First-principles data

Crystal & Symmetry & System & Theory & Remark & Result \\
\hline
orthorhombic KMgB$_3$O$_6$ & C222$_1$, #20 & - & r2SCAN meta-GGA & - & V/N 14.8 Å^3/atom \\
orthorhombic SrCa$_2$Be$_2$ZnSi$_3$(001) slab & Cmcm, #63 & - & DFT-LDA & - & surface energy σ 1.21 J m⁻² \\
tetragonal MgZnSn$_2$As$_4$ & I-4, #82 & - & r2SCAN meta-GGA & - & shear modulus G 29 GPa; elastic modulus 75 GPa \\
AlRuO4 & P21/c & (11-1) surface & r2SCAN meta-GGA & - & surface energy σ 1.10 J m⁻² \\
monoclinic V$_2$W$_2$O$_{11}$(001) slab & C2/m, #12 & - & band alignment in G0W0 (on r2SCAN's bands) & - & G0W0 ionization potential 8.97 eV; EA (G0W0, most stable surface) 6.63 eV \\
rhombohedral MnFe$_3$NiAl$_3$ & R-3m, #166 & - & r2SCAN meta-GGA & - & bulk modulus B$_0$ 125 GPa \\
cubic Li$_2$TaGa & F-43m, #216 & - & r2SCAN meta-GGA & - & magnetic moment 0.00 μB per atom \\
cubic DyHf$_{15}$C$_{16}$ & Im-3m, #229 & - & r2SCAN meta-GGA & - & theoretical density 12.41 g/cm3; energy relative to the most stable decomposition products 27 meV per atom; density of states at the Fermi energy 0.13 per eV per atom \\
rhombohedral ZrNb$_2$C$_2$ & R-3m, #166 & - & r2SCAN meta-GGA & - & bulk modulus B$_0$ 228 GPa \\
tetragonal Mg$_3$HgTe$_4$ & I-42m, #121 & - & r2SCAN+rVV10 & - & theoretical density 4.83 g/cm3; energy relative to the most stable decomposition products 10 meV per atom; cohesive energy per atom 2.83 eV/atom \\
MnFeAl3Si & Amm2 & (001) surface & r2SCAN meta-GGA & may be polar & surface energy σ 1.76 J m⁻² \\
hexagonal Zn(OH)Cl & P6$_3$mc, #186 & - & r2SCAN+rVV10 & - & formation enthalpy -1.36 eV/atom \\
RbCdBr3 & Pnma & (101) surface & r2SCAN meta-GGA & - & surface energy σ 0.22 J m⁻² \\
monoclinic Bi$_4$MgO$_9$ & P2/c, #13 & - & a fit to the RPA's screening (on r2SCAN's bands) & - & screening parameter μ 1.31 Å⁻¹ \\
W4Ni2Rh3Ir7 & Pm & (010) surface, no spin & r2SCAN meta-GGA & - & surface energy σ 2.74 J m⁻² \\
hexagonal LiVMo$_2$S$_6$ & P6$_3$/mcm, #193 & - & r2SCAN meta-GGA & - & V/N 17.7 Å^3/atom \\
Ni29Ir2O32 & C2/m & - & r2SCAN+U & - & bulk modulus B$_0$ 209 GPa \\
orthorhombic GaAlN$_2$ & Pna2$_1$, #33 & C substituting for N (C$_{\mathrm{N}}$) & r2SCAN+rVV10, against HSE06's band edges & - & acceptor level position above E$_v$ 1.55 eV; deepest defect level measured from the nearest band edge 1.55 eV; acceptor-related emission peak energy 2.30 eV; defect capture barrier E$_b$ (classical) 2.26 eV \\
Pb2BiVO6 & Cmc21 & (110) surface & r2SCAN meta-GGA & - & ionization energy 6.09 eV \\
orthorhombic Ti$_2$Cu$_2$GeSi(120) slab & Pmn2$_1$, #31 & - & r2SCAN meta-GGA & - & E$_{ad}$ of H using r²SCAN -0.63 eV \\
orthorhombic Zr$_4$BN & Imma, #74 & - & DFT (PBEsol) & - & magnetic moment 0.00 μB per atom \\
orthorhombic HfTiN & Pmn2$_1$, #31 & - & r2SCAN meta-GGA & - & formation enthalpy -1.36 eV/atom \\
tetragonal BaAg$_2$As$_2$ & I4/mmm, #139 & - & r2SCAN meta-GGA & - & magnetic moment 0.00 μB per atom \\
Ir5HgSn6 & P-3m1 & - & r2SCAN meta-GGA & - & surface energy weighted by Wulff facet area fractions 0.82 J m⁻²; area fraction of the dominant facet family in the Wulff shape 49 %; particle flatness (Wulff model) 1.63; elongation of the Wulff polyhedron 1; sphericity (Wulff construction) 0.83; nanoparticle formation energy (size 5 nm) -0.022 eV/atom \\